First-principles data

r2SCAN gives rhombohedral barium platinum germanide (BaPtGe2) (R-3m) a density of states within about 0.2 eV of the Fermi level of 0.349 states/eV per atom and a mean Fermi velocity of 6.351 10⁵ m/s.
r2SCAN gives tetragonal intermetallic Ti2Al3 (I4/mmm) a density of states within about 0.2 eV of the Fermi level of 0.671 states/eV per atom.
r²SCAN+D3(BJ) predicts that Mg6SnAl (P4/mmm) has a density of states within about 0.2 eV of the Fermi level of 0.394 states/eV per atom.
r2SCAN gives orthorhombic intermetallic Mg3GaSn4 (Pmmm) (+0.5% biaxial strain in the (001) plane) a density of states within about 0.2 eV of the Fermi level of 0.401 states/eV per atom.
HSE06 predicts that tetragonal intermetallic Ti2Cu3 (P4/nmm) (+2.25% shear strain between [100] and [001]) has a density of states within about 0.2 eV of the Fermi level of 0.289 states/eV per atom, a spin polarisation near the Fermi level of -1.02 %, a largest spin moment on one atom of 0.473 μB, an energy relative to the unstrained cell of 1.852 meV/atom and a shear stress of 1.869 GPa.
PBEsol+SOC predicts that cubic intermetallic V3Fe (Pm-3n) has a density of states within about 0.2 eV of the Fermi level of 0.816 states/eV per atom.
PBEsol gives tetragonal manganese ruthenium zinc carbide (Mn2RuZnC) (P4/mmm) (remark: not the ground state; doubtful) a density of states within about 0.2 eV of the Fermi level of 0.841 states/eV per atom.
HLE17 predicts that tetragonal intermetallic AuCu3 (I4/mmm) (+4.5% uniaxial strain along [001]) has a density of states within about 0.2 eV of the Fermi level of 0.249 states/eV per atom and a mean Fermi velocity of 12.36 10⁵ m/s.
r²SCAN+SOC gives trigonal Zr6Ge2N (P-31m) a density of states within about 0.2 eV of the Fermi level of 0.725 states/eV per atom.
LDA predicts that orthorhombic Cu2PbSe2Te (Imm2) has a density of states within about 0.2 eV of the Fermi level of 0.607 states/eV per atom.
PBEsol gives tetragonal mercury cadmium telluride (Hg2CdTe3) (I4/mmm) (on the lattice of Hg2ZnTe3) a density of states within about 0.2 eV of the Fermi level of 0.471 states/eV per atom.
PBEsol gives orthorhombic strontium copper telluride (SrCuTe2) (Cmcm) a density of states within about 0.2 eV of the Fermi level of 0.151 states/eV per atom.
rev-vdW-DF2 predicts that trigonal intermetallic Ir3CuAl6 (P3m1) (+2% biaxial strain in the (0001) plane) has a density of states within about 0.2 eV of the Fermi level of 0.438 states/eV per atom.
PBEsol gives CrNi2Ga (P4/mmm) a density of states within about 0.2 eV of the Fermi level of 0.733 states/eV per atom, a mean Fermi velocity of 2.972 10⁵ m/s, a spin polarisation near the Fermi level of 20.72 %, a shear modulus (Hill average) of 73.66 GPa, a Young's modulus (Hill average) of 194.1 GPa and an elastic constant C11 of 237.4 GPa.
HSE06 predicts that tetragonal lanthanum nickel zinc antimonide (La2Ni3ZnSb4) (P-4m2) (+1% uniaxial strain along [110]) (remark: doubtful: the average over energy may be far from the value at the Fermi level itself, and can even change the other way) has a density of states within about 0.2 eV of the Fermi level of 0.261 states/eV per atom.
OFR2 gives tetragonal intermetallic MnCuZn6 (P4/mmm) a density of states within about 0.2 eV of the Fermi level of 0.330 states/eV per atom, a spin polarisation near the Fermi level of -25.39 % and a largest spin moment on one atom of 3.156 μB.
optB88-vdW predicts that tetragonal intermetallic Sc4ZrFe5 (P4/mmm) (at 6 GPa) has a density of states within about 0.2 eV of the Fermi level of 1.113 states/eV per atom and a largest spin moment on one atom of 1.329 μB.
HSE06 predicts that orthorhombic ordered Ti2PtSi1.5Ge0.5 (Amm2) has a density of states within about 0.2 eV of the Fermi level of 0.366 states/eV per atom.
r2SCAN gives cubic intermetallic TiCu4Cd (F-43m) a density of states within about 0.2 eV of the Fermi level of 0.325 states/eV per atom, a shear modulus (Hill average) of 68.70 GPa, a Young's modulus (Hill average) of 177.7 GPa, an elastic constant C11 of 219.3 GPa, an elastic constant C12 of 105.4 GPa and an elastic constant C44 of 77.87 GPa.
HSE06 gives WPd4 (I4/m) a density of states within about 0.2 eV of the Fermi level of 0.539 states/eV per atom.
r2SCAN gives tetragonal intermetallic AgCu3Ga3 (I4mm) (on the lattice of AgCu3Al3) (remark: doubtful) a density of states within about 0.2 eV of the Fermi level of 0.267 states/eV per atom.
PBEsol predicts that orthorhombic intermetallic YCo (Cmcm) (on the lattice of YAl) has a density of states within about 0.2 eV of the Fermi level of 1.074 states/eV per atom, a mean Fermi velocity of 2.394 10⁵ m/s, a spin polarisation near the Fermi level of -14.58 % and a largest spin moment on one atom of 0.990 μB.
r2SCAN predicts that orthorhombic lanthanum palladium gallium silicide (LaPdGaSi) (Cmcm) has a density of states within about 0.2 eV of the Fermi level of 0.471 states/eV per atom, a shear modulus (Hill average) of 50.91 GPa, a Young's modulus (Hill average) of 130.0 GPa, a Poisson's ratio (Hill average) of 0.277, a longitudinal speed of sound in a polycrystal of 4.883 km/s and a transverse speed of sound in a polycrystal of 2.713 km/s.
r2SCAN gives orthorhombic intermetallic Hf2Ti2In (Pmmm) (+2% biaxial strain in the (001) plane) a density of states within about 0.2 eV of the Fermi level of 0.906 states/eV per atom and a mean in-plane stress, positive in tension of 3.319 GPa.